Computed values

compound & symmetry & case & functional & remark & result \\
\hline
La$_{2}$AlSb$_{4}$ & P$\bar{4}$m2 & (100) slab, outermost layer half a plane of LaSb$_{2}$, subsurface LaAlSb$_{2}$ & r2SCAN+rVV10 & - & tensile surface stress τ averaged over in-plane directions 1.1 N/m \\
CuGa2AsS2 & I-4m2 & S vacancy, in the growth that favours it most & r2SCAN with HSE06 band edges & - & defect formation energy at mid-gap 2.12 eV \\
Co$_{0.5}$Ni$_{1.5}$GeO$_{4}$ & Fd$\bar{3}$m & random alloy & r2SCAN+U & - & volume 10 Å³/atom \\
tungsten trioxide (WO$_{3}$) & P2$_{1}$/c & Ru$_{\mathrm{i}}$ defect & r2SCAN with HSE06 band edges & further charges may be stable & number of singly occupied orbitals in the +4 charge state 2; number of singly occupied orbitals in the +3 charge state 1; number of singly occupied orbitals in the +2 charge state 0.00 \\
L21 MgNi$_{2}$Sn & - & (111) slab, outermost layer half a plane of Mg, subsurface Ni & r²SCAN & - & out-of-plane displacement of outer magnesium atoms (positive away from the slab centre) -0.07 Å \\
SrLaZn$_{2}$Si$_{2}$ & P$\bar{3}$m1 & (10$\bar{1}$0) slab, outermost layer ZnSi, subsurface SrLa & r²SCAN & - & tensile surface stress τ averaged over in-plane directions 1.2 N/m \\
La$_{3}$NbO$_{4}$Se$_{2}$F$_{2}$ & Pnma & V$_{\mathrm{O}}$ defect, site 4c at 0.28 0.25 0.4 & r2SCAN with HSE06 band edges & further charges may be stable; By its imaginary polar vibration the perfect crystal would distort at 0 K, and these numbers are for the undistorted form & emission FWHM at 300 K for hole capture in charge state +1 0.55 eV \\
In5S7 & C2/m & (101) surface, ending in S over S and S & r²SCAN & - & E$_{surf}$ 0.2 J/m2 \\